Relaxed structures from a DFT study of an adlayer of acac on Al/Cu-terminated θ-CuAl2(101)

They can include metastable forms and reference structures, such as a clean host or a free molecule. Learned potentials proposed many of the starting structures, and made any amorphous part.

A slab (Al64C40Cu32H56O16), relaxed in rev-vdW-DF2 with the first 40 atoms held:
208
Lattice="14.366 0 0 -5.9777 13.0633 0 0 0 27.5" pbc="T T F"
Al 4.841 0.175 6
Al 9.481 1.808 6
Al -0.245 3.441 6
Al 4.395 5.074 6
Al 9.035 6.707 6
Al -0.691 8.339 6
Al 3.949 9.972 6
Al 8.589 11.605 6
Cu 0.677 1.055 6.348
Cu 5.317 2.688 6.348
Cu 9.958 4.321 6.348
Cu 0.232 5.954 6.348
Cu 4.872 7.587 6.348
Cu 9.512 9.22 6.348
Cu -0.214 10.852 6.348
Cu 4.426 12.485 6.348
Al 12.49 0.901 6.696
Al 2.764 2.534 6.696
Al 7.404 4.167 6.696
Al -2.322 5.8 6.696
Al 2.318 7.433 6.696
Al 6.958 9.066 6.696
Al -2.768 10.699 6.696
Al 1.872 12.332 6.696
Al 7.045 1.556 7.896
Al 11.685 3.189 7.896
Al 1.959 4.822 7.896
Al 6.599 6.455 7.896
Al -3.127 8.088 7.896
Al 1.513 9.721 7.896
Al 6.153 11.353 7.896
Al -3.573 12.986 7.896
Cu 4.492 1.402 8.244
Cu 9.132 3.035 8.244
Cu -0.594 4.668 8.244
Cu 4.046 6.301 8.244
Cu 8.686 7.934 8.244
Cu -1.04 9.567 8.244
Cu 3.6 11.2 8.244
Cu 8.24 12.833 8.244
Al 9.974 0.661 8.577
Al 0.246 2.291 8.599
Al 4.919 3.93 8.595
Al 9.537 5.556 8.586
Al -0.168 7.184 8.597
Al 4.501 8.831 8.605
Al 9.101 10.453 8.585
Al -0.627 12.087 8.589
Al 12.388 0.884 9.605
Al 2.737 2.547 9.616
Al 7.373 4.134 9.59
Al -2.382 5.814 9.597
Al 2.281 7.402 9.623
Al 1.835 12.31 9.579
Al 6.936 9.063 9.692
Al -2.8 10.684 9.653
Cu 3.639 0.118 10.228
Cu 8.254 1.753 10.207
Cu -1.546 3.456 10.162
Cu 3.181 5.05 10.25
Cu 7.804 6.647 10.216
Cu -1.897 8.316 10.232
Cu 2.758 9.916 10.199
Cu 7.32 11.597 10.163
Al -4.885 13.003 10.401
Al 0.51 4.992 10.54
Al 5.137 6.585 10.541
Al 9.882 8.002 10.473
Al 0.124 9.796 10.511
Al 5.605 1.629 10.564
Al 10.244 3.272 10.601
Al 4.777 11.447 10.59
Al 0.172 2.294 11.546
Al 9.07 10.346 11.494
Cu 7.29 0.291 11.8
Cu 11.983 1.938 11.824
Cu 2.149 3.633 11.843
Cu 6.785 5.163 11.765
Cu 1.867 8.408 11.826
Cu -2.862 6.834 11.861
Cu 6.583 10.156 11.939
Cu -3.309 11.739 11.895
Al 9.844 0.519 12.015
Al 4.672 3.763 12.026
Al -0.383 7.242 12
Al 9.371 5.431 12.083
Al 4.36 8.877 12.06
Al -0.795 11.939 12.101
Al 2.788 1.365 12.233
Al 1.981 11.13 12.199
Al 7.342 13.032 12.18
Al 7.584 2.981 12.287
Al -1.945 4.69 12.297
Al 6.963 7.797 12.275
Al -2.762 9.467 12.396
Al 2.315 6.144 12.466
H 5.27 6.003 13.349
H 5.364 11.498 13.34
H 5.892 1.182 13.354
H 10.607 2.859 13.439
H 9.856 7.711 13.451
O -0.24 8.181 13.595
O 1.598 10.184 13.684
O 2.655 0.423 13.753
O 9.925 0.495 13.94
O 4.584 3.702 13.928
O 7.651 12.529 13.9
O 9.37 5.37 13.985
O 4.357 9.174 13.973
C 5.989 10.863 13.997
O -0.882 12 14.021
O 7.673 2.71 14.116
O -1.749 4.228 14.084
O 7.046 7.552 14.123
O 2.273 5.851 14.225
C 11.127 2.45 14.316
C 5.632 5.718 14.346
O -2.929 9.407 14.253
C 6.177 0.953 14.391
C 7.24 11.369 14.374
C 10.172 7.484 14.478
H 1.028 2.277 14.633
C 5.254 9.828 14.642
C 10.681 1.186 14.735
C 12.171 3.239 14.808
C 5.144 4.479 14.796
C 7.15 1.802 14.899
C 9.903 6.169 14.861
C 6.575 6.586 14.872
C -0.068 8.115 14.871
H 9.206 10.771 14.855
C -0.385 12.827 14.874
C 2.293 0.629 15.02
H 2.677 2.715 15.046
C 1.474 10.072 14.971
C -3.428 8.509 15.05
H -0.186 6.025 15.18
H 3.529 7.703 15.234
C 1.863 2.02 15.31
H -1.722 6.85 15.263
H 7.957 9.574 15.316
C 8.194 10.643 15.26
H -3.351 11.68 15.437
H 2.1 12.053 15.408
C 2.406 5.922 15.536
C -0.668 6.936 15.559
C 0.675 9.092 15.561
H 3.349 10.848 15.585
H 1.148 4.285 15.746
C 2.285 11.034 15.778
C -3.65 12.632 15.885
H 12.16 0.301 16.017
C 11.079 0.518 16.02
H -0.889 2.122 16.09
C 12.856 3.033 16.121
C 3.241 7.05 16.062
C 5.413 9.536 16.107
H 4.559 12.635 16.12
H 4.805 2.947 16.238
C 5.204 3.969 16.206
H 9.919 4.498 16.176
C 10.276 5.536 16.175
C 7.726 1.753 16.289
H 1.555 2.194 16.342
C 1.744 5 16.309
H 11.369 5.528 16.305
C 7.133 6.483 16.262
H 6.102 8.697 16.268
H 8.211 11.072 16.277
C -0.514 12.477 16.329
H 8.322 0.839 16.43
H 8.389 2.616 16.431
H -0.849 3.873 16.354
H 7.646 5.52 16.393
H 7.854 7.29 16.439
H -0.904 11.458 16.434
C -3.176 8.737 16.499
H 6.231 3.971 16.592
H 4.154 6.686 16.555
H 0.688 9.03 16.65
H 4.451 9.253 16.55
H 5.82 10.403 16.644
H -0.569 6.967 16.652
H -2.124 9.016 16.66
H 4.755 0.11 16.804
H 2.684 7.637 16.805
H -3.764 9.616 16.833
H 10.877 1.152 16.896
H 12.14 2.907 16.944
H 4.601 4.601 16.875
H 2.091 10.967 16.856
H 0.439 12.567 16.862
H 9.851 6.07 17.035
H 6.337 6.529 17.021
H 6.944 1.757 17.06
H -3.436 7.88 17.127
C -3.974 12.554 17.295
C 1.646 4.838 17.74
O -4.121 11.432 17.824
H 2.664 1.457 18.01
H 0.919 1.222 18.066
C 1.883 0.706 18.196
O 0.924 3.934 18.204
H 3.457 5.809 18.513
C 2.38 5.737 18.724
H 1.979 6.763 18.692
H 1.943 0.36 19.235
H 2.23 5.332 19.731

A slab (Al64C40Cu32H56O16), relaxed in rev-vdW-DF2 with the first 40 atoms held:
208
Lattice="14.366 0 0 -5.9777 13.0633 0 0 0 27.5" pbc="T T F"
Al 4.841 0.175 6
Al 9.481 1.808 6
Al -0.245 3.441 6
Al 4.395 5.074 6
Al 9.035 6.707 6
Al -0.691 8.339 6
Al 3.949 9.972 6
Al 8.589 11.605 6
Cu 0.677 1.055 6.348
Cu 5.317 2.688 6.348
Cu 9.958 4.321 6.348
Cu 0.232 5.954 6.348
Cu 4.872 7.587 6.348
Cu 9.512 9.22 6.348
Cu -0.214 10.852 6.348
Cu 4.426 12.485 6.348
Al 12.49 0.901 6.696
Al 2.764 2.534 6.696
Al 7.404 4.167 6.696
Al -2.322 5.8 6.696
Al 2.318 7.433 6.696
Al 6.958 9.066 6.696
Al -2.768 10.699 6.696
Al 1.872 12.332 6.696
Al 7.045 1.556 7.896
Al 11.685 3.189 7.896
Al 1.959 4.822 7.896
Al 6.599 6.455 7.896
Al -3.127 8.088 7.896
Al 1.513 9.721 7.896
Al 6.153 11.353 7.896
Al -3.573 12.986 7.896
Cu 4.492 1.402 8.244
Cu 9.132 3.035 8.244
Cu -0.594 4.668 8.244
Cu 4.046 6.301 8.244
Cu 8.686 7.934 8.244
Cu -1.04 9.567 8.244
Cu 3.6 11.2 8.244
Cu 8.24 12.833 8.244
Al 9.976 0.66 8.577
Al 0.245 2.291 8.598
Al 4.919 3.929 8.595
Al 9.537 5.556 8.585
Al -0.166 7.184 8.598
Al 4.502 8.831 8.605
Al 9.102 10.452 8.585
Al -0.627 12.087 8.588
Al 12.387 0.884 9.609
Al 2.735 2.547 9.615
Al 7.372 4.134 9.589
Al -2.382 5.814 9.597
Al 2.281 7.402 9.629
Al 1.835 12.311 9.578
Al 6.936 9.062 9.693
Al -2.8 10.684 9.652
Cu 3.642 0.119 10.227
Cu 8.257 1.753 10.204
Cu -1.543 3.456 10.162
Cu 3.184 5.05 10.249
Cu 7.805 6.646 10.215
Cu -1.894 8.316 10.232
Cu 2.759 9.913 10.197
Cu 7.322 11.596 10.163
Al -4.88 13.004 10.4
Al 0.52 4.991 10.536
Al 5.142 6.581 10.542
Al 9.885 7.999 10.474
Al 0.128 9.799 10.513
Al 5.608 1.631 10.564
Al 10.25 3.273 10.6
Al 4.78 11.441 10.591
Al 0.18 2.294 11.544
Al 9.076 10.346 11.493
Cu 7.294 0.295 11.8
Cu 11.992 1.939 11.827
Cu 2.156 3.633 11.845
Cu 6.79 5.162 11.767
Cu 1.872 8.411 11.834
Cu -2.857 6.833 11.862
Cu 6.588 10.155 11.941
Cu -3.305 11.741 11.895
Al 9.85 0.52 12.009
Al 4.679 3.761 12.03
Al -0.376 7.239 11.994
Al 9.378 5.431 12.085
Al 4.366 8.873 12.062
Al -0.789 11.94 12.1
Al 2.804 1.368 12.235
Al 2 11.138 12.193
Al 7.353 13.032 12.179
Al 7.603 2.984 12.287
Al -1.914 4.699 12.294
Al 6.97 7.796 12.276
Al -2.749 9.471 12.392
Al 2.331 6.146 12.468
H 5.366 11.498 13.341
H 5.91 1.183 13.356
H 10.629 2.862 13.428
H 5.286 5.996 13.352
H 9.868 7.714 13.451
O -0.216 8.184 13.585
O 1.616 10.188 13.674
O 2.669 0.43 13.758
O 9.939 0.499 13.934
O 4.597 3.698 13.932
O 7.659 12.527 13.897
O 9.382 5.374 13.987
O 4.366 9.168 13.976
C 5.994 10.861 13.995
O -0.871 12.003 14.02
O 7.69 2.71 14.116
O -1.727 4.232 14.08
O 7.058 7.55 14.123
O 2.297 5.853 14.227
O -2.909 9.408 14.248
C 11.151 2.451 14.304
C 5.649 5.712 14.349
C 6.196 0.953 14.392
C 7.248 11.363 14.366
C 10.19 7.487 14.477
H 1.028 2.289 14.637
C 5.263 9.825 14.642
C 10.7 1.189 14.725
C 12.191 3.242 14.801
C 5.16 4.473 14.8
H 9.215 10.759 14.836
C 7.169 1.802 14.9
C 9.92 6.172 14.861
C 6.591 6.582 14.873
C -0.044 8.116 14.861
C -0.371 12.828 14.874
C 2.292 0.637 15.021
H 2.684 2.72 15.03
C -3.407 8.511 15.047
C 1.496 10.075 14.961
H -0.168 6.026 15.165
H 3.558 7.698 15.239
C 8.204 10.63 15.244
C 1.869 2.032 15.307
H -1.702 6.856 15.255
H 7.966 9.562 15.296
H -3.34 11.691 15.443
H 2.099 12.061 15.406
C 2.424 5.924 15.538
C -0.647 6.938 15.548
C 0.701 9.091 15.551
H 3.367 10.872 15.561
H 1.154 4.296 15.745
C 2.302 11.041 15.767
C -3.659 12.639 15.886
H 12.182 0.306 16.005
C 11.1 0.521 16.01
H -0.88 2.13 16.097
C 12.866 3.04 16.12
C 3.263 7.048 16.066
C 5.424 9.537 16.108
H 4.582 12.637 16.109
H 4.829 2.936 16.236
C 5.219 3.962 16.209
H 9.943 4.501 16.176
C 10.296 5.54 16.174
C 7.747 1.754 16.288
H 1.575 2.214 16.341
C 1.754 5.007 16.31
H 11.389 5.535 16.303
C 7.153 6.48 16.262
H 6.092 8.682 16.275
H 8.226 11.054 16.264
C -0.506 12.476 16.328
H 8.346 0.841 16.428
H 8.408 2.619 16.429
H -0.842 3.881 16.357
H 7.669 5.518 16.392
H 7.872 7.29 16.439
H -0.88 11.45 16.43
C -3.15 8.737 16.495
H 6.243 3.975 16.602
H 4.17 6.679 16.566
H -0.545 6.967 16.64
H 0.716 9.028 16.64
H 4.456 9.279 16.556
H 5.85 10.398 16.637
H -2.098 9.017 16.651
H 4.744 0.095 16.795
H 2.705 7.639 16.805
H -3.736 9.617 16.832
H 2.118 10.965 16.846
H 10.897 1.153 16.886
H 12.142 2.917 16.938
H 4.604 4.586 16.875
H 0.44 12.584 16.871
H 9.871 6.072 17.035
H 6.359 6.523 17.023
H 6.967 1.756 17.061
H -3.407 7.879 17.123
C -4.02 12.547 17.286
C 1.65 4.848 17.741
O -4.125 11.419 17.811
H 0.772 1.189 17.961
H 2.509 1.456 18.073
C 1.728 0.689 18.179
O 0.918 3.952 18.204
H 3.468 5.803 18.515
C 2.39 5.741 18.725
H 1.998 6.77 18.693
H 1.699 0.336 19.217
H 2.237 5.337 19.732

A slab (Al64C45Cu32H63O18), relaxed in rev-vdW-DF2 with the first 40 atoms held:
222
Lattice="14.366 0 0 -5.9777 13.0633 0 0 0 27.5" pbc="T T F"
Al 4.841 0.175 6
Al 9.481 1.808 6
Al -0.245 3.441 6
Al 4.395 5.074 6
Al 9.035 6.707 6
Al -0.691 8.339 6
Al 3.949 9.972 6
Al 8.589 11.605 6
Cu 0.677 1.055 6.348
Cu 5.317 2.688 6.348
Cu 9.958 4.321 6.348
Cu 0.232 5.954 6.348
Cu 4.872 7.587 6.348
Cu 9.512 9.22 6.348
Cu -0.214 10.852 6.348
Cu 4.426 12.485 6.348
Al 12.49 0.901 6.696
Al 2.764 2.534 6.696
Al 7.404 4.167 6.696
Al -2.322 5.8 6.696
Al 2.318 7.433 6.696
Al 6.958 9.066 6.696
Al -2.768 10.699 6.696
Al 1.872 12.332 6.696
Al 7.045 1.556 7.896
Al 11.685 3.189 7.896
Al 1.959 4.822 7.896
Al 6.599 6.455 7.896
Al -3.127 8.088 7.896
Al 1.513 9.721 7.896
Al 6.153 11.353 7.896
Al -3.573 12.986 7.896
Cu 4.492 1.402 8.244
Cu 9.132 3.035 8.244
Cu -0.594 4.668 8.244
Cu 4.046 6.301 8.244
Cu 8.686 7.934 8.244
Cu -1.04 9.567 8.244
Cu 3.6 11.2 8.244
Cu 8.24 12.833 8.244
Al 10.003 0.665 8.541
Al 9.025 10.459 8.547
Al 0.349 2.326 8.569
Al 4.939 3.894 8.561
Al 9.603 5.53 8.562
Al -0.194 7.184 8.56
Al 4.553 8.856 8.605
Al -0.541 12.118 8.614
Al 12.461 0.902 9.568
Al -2.822 10.708 9.619
Al 7.373 4.135 9.665
Al -2.383 5.722 9.721
Al 2.258 7.434 9.677
Al 1.928 12.341 9.789
Al 2.755 2.475 9.874
Al 6.999 8.985 9.976
Cu 3.272 4.976 10.14
Cu 7.886 6.574 10.131
Cu 8.342 1.793 10.194
Cu -1.997 8.359 10.185
Cu 2.722 9.987 10.184
Cu 3.709 0.139 10.324
Al 5.739 1.595 10.346
Cu -1.396 3.417 10.278
Al 0.718 4.91 10.382
Al 5.392 6.44 10.402
Al 0.136 9.727 10.426
Al -4.76 12.851 10.389
Al 4.932 11.408 10.532
Al 10.409 3.21 10.627
Al 9.899 7.879 10.595
Cu 7.292 12.301 11.321
Al -0.188 7.201 11.422
Al 9.01 10.401 11.369
Al 0.458 2.303 11.545
Al 4.504 8.808 11.476
Al 5.064 3.817 11.637
Al 9.926 0.561 11.735
Cu 12.2 1.688 11.798
Cu 7.276 0.495 11.878
Cu 7.014 5.263 11.913
Cu -2.666 6.812 11.939
Cu 1.865 8.506 11.884
Cu -3.061 11.563 11.93
Cu 2.272 3.996 12.049
Al 9.595 5.406 12.132
Al 3.22 6.429 12.131
Cu 6.627 9.942 12.256
Al 1.274 11.218 12.3
Al 7.905 3.084 12.375
Al -1.12 4.896 12.455
Al -3.176 9.248 12.597
Al 3.637 0.927 12.741
Al 6.426 7.427 12.885
O 4.444 2.672 13.075
O 0.739 1.378 13.155
H 10.978 3.317 13.219
H 5.271 11.856 13.176
Al 13.665 0.307 13.487
Al -1.144 11.309 13.492
O 9.606 0.556 13.559
H 6.418 1.218 13.566
O 2.269 10.654 13.722
C 2.035 1.649 13.804
C 3.596 3.505 13.832
O 12.487 1.652 13.913
C 2.252 3.132 13.891
O 2.577 6.356 13.875
C 1.411 8.419 13.931
H 9.305 11.021 13.864
O 9.695 5.221 14.011
C 2.464 9.383 13.991
H 0.404 8.8 14.129
H -2.699 6.514 14.222
H 4.592 9.434 14.16
O -1.451 13.054 14.238
O 7.903 3.006 14.253
C 11.014 3.347 14.318
O -0.648 4.776 14.254
C 5.11 11.985 14.254
H 5.178 4.883 14.422
O -3.554 9.078 14.427
O 6.644 10.265 14.366
C 1.773 7.128 14.497
C 4.141 12.928 14.549
H 1.606 3.697 14.577
H 8.727 7.116 14.59
C 6.308 1.378 14.654
O 6.089 7.169 14.671
H -1.285 7.447 14.679
C 3.724 9.061 14.707
C 11.864 2.377 14.825
C 4.322 4.328 14.835
C 10.231 4.389 14.845
H 3.884 8.006 14.939
C -4.868 10.942 14.938
C -1.955 6.645 15.028
C 5.877 11.063 15
C 7.127 2.415 15.112
H 8.194 8.727 15.134
O -0.939 10.429 15.086
O 8.02 12.724 15.146
C 5.289 0.633 15.185
C 2.037 1.195 15.257
C -1.177 5.398 15.291
C -4.057 9.869 15.321
H 2.242 0.125 15.367
H 3.67 5.018 15.371
C 8.277 7.669 15.427
H 1.055 11.896 15.495
H 4.721 3.606 15.572
C 6.894 7.194 15.704
H 3.673 9.591 15.673
C 8.824 11.876 15.717
H 8.461 0.085 15.839
H 1.108 1.48 15.767
H 2.831 1.745 15.774
C 9.549 0.219 15.885
C 1.404 6.766 15.868
H -2.466 7.006 15.927
H 1.415 5.681 16.016
H 9.716 1.288 16.078
C 12.221 2.039 16.231
H 0.47 7.238 16.181
C -0.177 10.288 16.163
H 13.307 2.162 16.346
C 9.947 4.665 16.29
H 8.932 7.571 16.3
C 1.007 11.184 16.324
H 12.007 0.977 16.414
H 8.914 5.02 16.382
H 1.931 10.591 16.351
C 7.101 2.957 16.506
H 7.023 4.056 16.48
H 2.214 7.17 16.51
C 5.843 10.931 16.503
C 4.913 0.432 16.616
C -1.03 5.037 16.624
O 0.84 3.57 16.694
H 10.603 5.466 16.661
H -1.611 12.548 16.73
H 3.973 12.691 16.713
H -3.38 8.514 16.821
C -3.771 9.533 16.754
H 6.497 10.103 16.808
H 10.094 3.788 16.928
O 4.18 6.66 16.864
H -1.307 8.664 16.904
H 4.828 10.711 16.866
H 4.253 1.235 16.985
H 8.034 2.703 17.036
H 11.708 2.659 16.972
C 6.541 6.855 17.001
H 6.168 11.861 16.99
H 6.263 2.558 17.086
C -0.462 9.32 17.099
H -3.009 10.214 17.166
C -5.411 12.063 17.205
H 5.799 0.413 17.262
C -0.103 4.149 17.265
H -1.629 5.635 17.314
H 0.983 11.694 17.296
H 9.695 9.607 17.376
C 5.229 6.572 17.522
H -4.357 12.072 17.515
H -5.871 13.019 17.484
H 7.359 6.87 17.725
H 8.453 11.258 17.762
C 0.307 9.069 18.304
O 1.314 9.702 18.653
C -0.265 3.948 18.766
H 0.299 6.973 18.775
H -0.385 2.872 18.966
H 4.645 5.171 19.035
C 5.131 6.157 18.984
H -1.257 7.761 19.12
H -1.119 4.49 19.196
C -0.166 7.898 19.157
H 0.658 4.264 19.274
H 6.101 6.108 19.495
H 4.475 6.865 19.512
H 0.164 8.042 20.192

A slab (Al64C45Cu32H63O18), relaxed in rev-vdW-DF2 with the first 40 atoms held:
222
Lattice="14.366 0 0 -5.9777 13.0633 0 0 0 27.5" pbc="T T F"
Al 4.841 0.175 6
Al 9.481 1.808 6
Al -0.245 3.441 6
Al 4.395 5.074 6
Al 9.035 6.707 6
Al -0.691 8.339 6
Al 3.949 9.972 6
Al 8.589 11.605 6
Cu 0.677 1.055 6.348
Cu 5.317 2.688 6.348
Cu 9.958 4.321 6.348
Cu 0.232 5.954 6.348
Cu 4.872 7.587 6.348
Cu 9.512 9.22 6.348
Cu -0.214 10.852 6.348
Cu 4.426 12.485 6.348
Al 12.49 0.901 6.696
Al 2.764 2.534 6.696
Al 7.404 4.167 6.696
Al -2.322 5.8 6.696
Al 2.318 7.433 6.696
Al 6.958 9.066 6.696
Al -2.768 10.699 6.696
Al 1.872 12.332 6.696
Al 7.045 1.556 7.896
Al 11.685 3.189 7.896
Al 1.959 4.822 7.896
Al 6.599 6.455 7.896
Al -3.127 8.088 7.896
Al 1.513 9.721 7.896
Al 6.153 11.353 7.896
Al -3.573 12.986 7.896
Cu 4.492 1.402 8.244
Cu 9.132 3.035 8.244
Cu -0.594 4.668 8.244
Cu 4.046 6.301 8.244
Cu 8.686 7.934 8.244
Cu -1.04 9.567 8.244
Cu 3.6 11.2 8.244
Cu 8.24 12.833 8.244
Al 4.464 8.838 8.534
Al 9.073 10.45 8.48
Al 10.092 0.669 8.624
Al 0.291 2.289 8.557
Al 4.906 3.9 8.562
Al 9.526 5.543 8.575
Al -0.112 7.23 8.603
Al -0.683 12.096 8.55
Al 7.36 4.07 9.636
Al -2.395 5.745 9.59
Al 6.875 8.996 9.604
Al 1.803 12.315 9.646
Al -2.847 10.684 9.675
Al 2.711 2.503 9.831
Al 2.361 7.444 9.751
Al 12.511 0.896 9.86
Cu 8.323 1.668 10.183
Cu 3.231 4.978 10.213
Cu 7.845 6.618 10.234
Cu -1.93 8.318 10.153
Cu 2.818 10.002 10.181
Cu 3.511 0.185 10.258
Cu -1.49 3.481 10.304
Al 0.674 5.02 10.316
Cu 7.374 11.569 10.258
Al -4.734 12.542 10.328
Al 5.797 1.342 10.433
Al 0.354 9.844 10.424
Al 5.297 6.298 10.498
Al 10.055 7.686 10.587
Al 4.906 11.561 10.577
Al 10.377 3.091 10.68
Cu -0.673 11.947 11.157
Al 8.968 9.923 11.252
Al 0.368 2.316 11.428
Al 4.512 8.687 11.428
Al 5.025 3.629 11.524
Al -0.133 7.385 11.525
Cu 6.98 5.1 11.864
Cu -2.517 6.619 11.866
Cu 6.547 9.956 11.887
Cu 7.521 0.226 11.985
Cu 2.055 3.928 12.003
Cu 2.004 8.65 11.981
Al -1.875 9.91 12.027
Cu 12.226 1.852 12.081
Al 9.584 5.375 12.081
Al 7.995 2.962 12.328
Al 2.814 11.283 12.308
Al 2.214 6.292 12.385
Al 7.652 12.836 12.417
Al 10.073 0.648 12.465
Al 6.798 7.596 12.478
Al -0.913 4.912 12.571
Al 3.636 0.792 12.663
O 0.692 0.982 12.689
O 4.238 2.597 12.961
H -4.424 11.278 12.964
H 11.085 3.559 13.238
Al 0.048 11.884 13.4
H 6.385 1.447 13.546
C 1.857 1.305 13.59
C 1.982 2.81 13.697
C 3.284 3.339 13.683
O -2.46 9.916 13.722
H 1.574 9.12 13.787
O 9.698 5.425 13.944
O 3.535 10.841 13.916
O 12.778 2.056 14.049
C -4.47 11.062 14.042
O 7.722 11.934 13.982
H 9.404 7.513 14.133
O 7.907 3.136 14.186
O 6.756 7.078 14.234
H 8.514 9.038 14.162
O -1.315 13.06 14.162
O 10.105 0.627 14.26
C 11.221 3.73 14.315
H 4.626 4.947 14.294
O -0.354 4.978 14.315
O 2.06 6.462 14.255
H -2.292 6.819 14.313
C 2.526 8.757 14.257
H 1.292 3.319 14.384
H -0.799 7.756 14.424
C 3.548 9.673 14.489
C -3.329 10.439 14.547
C 6.216 1.64 14.617
C 3.878 4.246 14.7
H 5.643 9.71 14.703
C 8.686 11.384 14.674
C 10.403 4.739 14.803
C 8.797 8.168 14.774
O 0.225 10.757 14.775
C 12.172 2.837 14.86
C 2.434 7.495 14.919
C 1.562 0.904 15.044
C -1.435 7.039 14.976
C 5.243 0.823 15.126
C 7.037 2.698 15.05
H 0.475 0.917 15.219
H 3.095 4.781 15.236
C 7.554 7.474 15.208
C -0.647 5.799 15.3
C 4.772 9.324 15.258
H 5.539 11.893 15.35
H -3.999 12.999 15.33
H 4.398 3.608 15.434
H 4.887 8.242 15.375
H 1.856 12.527 15.412
C 10.289 0.506 15.558
H 9.403 8.496 15.623
H 1.981 1.665 15.717
H 9.484 2.443 15.752
H -1.795 7.539 15.885
C -2.94 10.349 15.989
H -1.848 10.416 16.048
C 0.75 10.795 15.998
H 6.462 4.441 16.096
C 8.338 11.125 16.096
C 5.067 12.545 16.084
C 10.247 5.157 16.237
H 4.794 9.809 16.249
H 7.324 10.707 16.185
C 12.601 2.711 16.288
H -0.674 2.836 16.315
C 6.915 3.456 16.319
C 1.7 11.902 16.301
C 9.59 1.553 16.374
H 9.285 5.673 16.362
C 2.641 7.345 16.38
H -3.225 9.376 16.423
C 4.774 0.643 16.522
O 1.277 3.795 16.544
H 11.051 5.853 16.526
H 12.39 1.683 16.619
C -0.245 5.629 16.615
H 3.364 6.543 16.605
C 7.284 7.382 16.558
H -0.255 9.033 16.595
H 9.035 10.467 16.617
H -3.391 11.142 16.596
H 2.667 11.496 16.626
H 8.294 12.09 16.63
H 3.798 1.134 16.681
H 8.583 1.214 16.657
O 5.324 6.056 16.66
H -1.336 12.637 16.745
H 7.902 3.653 16.758
H 1.664 7.042 16.795
H 10.297 4.303 16.923
H 2.95 8.281 16.855
C 0.41 9.835 16.918
H 12.137 3.432 16.966
H 6.274 2.958 17.056
H 1.34 12.503 17.149
H 5.487 1.064 17.241
C 0.68 4.677 17.184
C 6.117 6.844 17.208
H 8.001 7.888 17.209
H 10.124 1.803 17.293
H -0.634 6.375 17.311
C 5.199 12.107 17.46
O 5.767 11.018 17.702
C 0.868 9.827 18.297
C 5.868 7.313 18.628
H 5.63 8.391 18.625
H 3.563 13.008 18.588
C 0.96 4.803 18.674
C 4.651 12.867 18.655
H 11.097 0.796 18.759
H 1.942 5.287 18.811
O 1.652 10.654 18.782
H -0.657 8.352 18.869
H 1.035 3.797 19.108
H 5.036 6.752 19.071
H 1.032 7.845 19.112
H 0.205 5.389 19.215
H 6.769 7.192 19.25
C 0.34 8.701 19.176
H 4.87 12.274 19.55
H 0.318 9.035 20.22
